DFT results

Formula	Symmetry	System	Method	Volume [Å³/atom]
TiMo7	P4/mmm	-1% equibiaxial strain in (001)	r2SCAN+rVV10	15.3